First-principles data

tetragonal GaGe2Sb (#122), temperature: 300
functional: Boltzmann equation in the hybrid HSE06
average fractional linewidth Γ/ω at T = 300 K from the HSE06 phonon BTE: 0.53 %